Calculated properties

| compound | space group | case | functional | remark | result |
|---|---|---|---|---|---|
| rhombohedral LaAlO3 | R-3c | Mg on Al's site next to a vacancy of La | HSE06 | the host may rearrange around Mg_Al–v_La(0) | complex binding energy (energy cost of separating the pair) for Mg(Al)^0 + v(La)^0 ⇌ (Mg(Al)–v(La))^0 1.42 eV |
| scheelite-type SrMoO4 | I41/a | Nb on Mo's site | DD-RSH-CAM | further charges may be stable | (+/0) defect level above the top of the valence band 2.64 eV; (+/0) defect level below the bottom of the conduction band 4.38 eV; (0/-) defect level above the top of the valence band 2.75 eV; (0/-) defect level below the bottom of the conduction band 4.27 eV |
| hexagonal ordered RbZnAs0.5P0.5 | P-6m2 | O(As) center, in the growth that favours it most | r2SCAN+rVV10 with HSE06 band edges | further charges may be stable | E_f(q = +1, EF = E_VBM) 1.87 eV; E_f(q = 0, EF = E_VBM) 2.93 eV; E_f(q = -1, EF = E_VBM) 3.86 eV |
| tetragonal ordered Ba0.5Sr0.5CuSeF | P4mm | O(F) center, in the growth that favours it most | r2SCAN with HSE06 band edges | - | E_f(q = 0, EF = E_VBM) 0.63 eV; E_f(q = -1, EF = E_VBM) 0.73 eV |
| CuHg2BSe4 | I-4 | (102) surface, ending in half a plane of Se over CuHg2BSe | r²SCAN | - | work function 5.12 eV |
| orthorhombic BeHg2Te3 | Cmc21 | Te(Hg) center | HSE06 | - | (2+/+) defect level above the top of the valence band 0.08 eV; (2+/+) defect level below the bottom of the conduction band 1.14 eV; (+/0) defect level above the top of the valence band 0.15 eV; (+/0) defect level below the bottom of the conduction band 1.07 eV; (0/2-) defect level above the top of the valence band 1.02 eV; (0/2-) defect level below the bottom of the conduction band 0.20 eV |
| TiCuSi | Pnma | Cu and Si on each other's sites, charge: 0 | r²SCAN | - | formation energy of a pair of neighbouring anti-site defects 1.49 eV |
| gallium monoarsenide (GaAs) | - | H(i)-Cu(Ga) pair | HSE06 | - | μ_spin(q = 0) 1 Bohr magnetons; μ_spin(q = -1) 0 Bohr magnetons |
| Sr2Mo0.25Fe0.75O4 | Immm | disordered solid solution | r2SCAN+U | - | average Mo–O nearest-neighbor distance 1.91 Å; average Fe–O nearest-neighbor distance 1.99 Å |
| monoclinic CaO4TlV | P21/m | - | r2SCAN+rVV10 | - | average volume per atom 16.9 Å³/atom |
| Ba3Al(BO3)3 | R-3 | K on Ba's site | HSE06 | further charges may be stable | (0/-) defect level above the top of the valence band 0.62 eV; (0/-) defect level below the bottom of the conduction band 5.72 eV |
| monoclinic iron orthotantalate (FeTaO4) | P2/c | (011) facet, outermost layer O, subsurface Fe, from the bulk band edges | HSE06 | - | electron affinity χ 3.90 eV |
| hexagonal SmTlZn (11-21) | P63/mmc | outermost layer half a layer of ZnTl, subsurface Sm | r²SCAN | - | average surface energy of the two slab faces 1.15 J/m²; mean direction-averaged surface stress (tensile positive) 1.1 N/m |
| orthorhombic Ba2In5P5 (102) | Pnma | outermost layer 2 In, subsurface 2 P | r2SCAN+rVV10 | - | surface energy σ 0.67 J/m² |
| rhombohedral dibismuth tritelluride | - | v(Bi) center | HSE06 | - | (3+/+) defect level above the top of the valence band 0.03 eV; (3+/+) defect level below the bottom of the conduction band 0.84 eV; (+/3-) defect level above the top of the valence band 0.41 eV; (+/3-) defect level below the bottom of the conduction band 0.45 eV |
| rhombohedral CsH3Mg (01-12) | R-3m | outermost layer half a layer of H, subsurface Cs, from the bulk band edges | HSE06 | - | E_vac − E_VBM 4.69 eV |